1. MgTi2C (R3m, #160): PBEsol+DMFT largest persistent d-electron local moment in the paramagnet 0.105 μB, maximum instantaneous local moment of a d shell 1.593 μB, quasiparticle mass enhancement 1.118